Calculated properties

Task: estimate the r2SCAN result for Cs2TeICl5 in No. 107 (remark: doubtful: the cell and its end members may not have kept one structure).
Answer: enthalpy of mixing ΔH_mix from the Fm-3m end members Cs2TeI6 and Cs2TeCl6 17.32 meV/atom